First-principles data

1. Ca2Cu3AgAs4 (P-4m2): r2SCAN K_0 84 GPa